Simulation summary

Compound & Symmetry & Case & Functional & Remark & Result \\
\hline
Rb2PoCl6 & I4/m & - & DFT (LDA) & doubtful: it includes the strain energy of another functional's geometry & formation energy -1.57 eV atom⁻¹ \\
barium osmium cobalt oxide (BaOsCoO$_6$) & P312, no. 149 & neutral interstitial H, vs. pure elements, 27 atoms/cell & r²SCAN-L & doubtful: it includes the strain energy of another functional's geometry & ΔE$_f$ -0.50 eV \\
(100)-oriented D022 niobium trialuminide surface & - & 9.6 Å thick film & SevenNet-0 (machine-learned potential) & - & surface energy γ 1.52 J m-2 \\
strontium indium nitride (Sr$_4$In$_2$N) & I4$_1$/amd, no. 141 & - & DFT (LDA) & - & D(E) averaged from about 0.4 eV below to about 0.4 eV above E$_F$ 0.470 states/eV per atom \\